DFT results

According to HSE06, PrNiZn in P-62m, #189 (remark: doubtful: it relaxed to a cell whose proportions differ from the given one's by over 8%) has a density of states N(E) averaged over approximately EF ± 0.4 eV of 0.547 states/eV per atom, a spin polarization near the Fermi level of 2.00 % and a largest single-site spin moment (m_max) of 2.043 μ_B.